Calculated properties

Within HSE12s, Ca3SeO6 [R-3] is found to have a calculated band gap of 5.79 eV.

Within PET-OMat-S (machine-learned potential), InMn$_2$Ge [P4/mmm, No. 123] (remark: without LO-TO splitting) is found to have a highest zone-center phonon of 220 cm⁻¹.

AlCo$_3$ [P4/mmm, No. 123] was studied in DFT-r2SCAN, where its volume equals 11.4 Å³ per atom.

Within HSE06+D3(BJ), Sn$_2$TeO$_6$ [P$\bar{3}$1m, No. 162] is found to have a calculated smallest direct gap of 3.096 eV.